formula  symmetry  theory  high-frequency relative permittivity  ε_ionic  index of refraction (n)  refractive index anisotropy (Δn)  sub-bandgap reflectance  electronic contribution to the polarizability [Å³ per formula unit]
RbInS2  I4/mcm  r2SCAN and r2SCAN+rVV10  4.46  3.12  2.11  0.280  0.128  13.7
ErAgW2O8  C2/m  DFT-r2SCAN  4.51  10.6  2.12  0.120  0.129  19.3